formula & space group & theory & calculated energy band gap [eV] \\
\hline
Mg2Zn3SSe4 & R3m & vdW-DF-C09 & 1.67 \\